amorphous In-Ga-Zn oxide (In:Ga:Zn = 2:3:1), O atom (bonded to 3 Ga and 1 Zn; to 2 Ga and 1 Zn without the defect; 3.14 Å from the defect) at an O vacancy holding one H (charge -1; as H on metal; the missing O was bonded to 1 In, 2 Ga and 1 Zn; nearest metals Zn at 1.6 Å, Ga at 2.0 Å, Ga at 2.1 Å, In at 2.5 Å and Ga at 2.9 Å) by LAK on r2SCAN geometries (remark: such values missed their lab check; a learned potential made the glass; it may ionize in a larger cell; metals trap two of the electrons, and in HSE06 such forms are almost never as stable as charge +1) → quadrupole coupling C_Q of ¹⁷O -2.43 MHz